First-principles data

formula  space group  functional  bulk modulus B$_0$ [GPa]
O$_{17}$P$_8$  P2$_1$/m, no. 11  r²SCAN+rVV10  42